[r2SCAN] KGaSe2 (I4/mcm), on the lattice of KGaPo2 (remark: without LO-TO splitting): top optical phonon = 229 cm-1
[PBEsol] cubic TiZr2V (F-43m, No. 216): volume = 18.4 Å³/atom
[MACE-MPA-0 (machine-learned potential)] La5LiS8 (I-4): volume = 23.5 Å³/atom
[PBEsol] tetragonal Mg2Rh2P (P4/mbm, No. 127): lowest optical phonon at the zone centre (negative if imaginary) = -132.7 cm⁻¹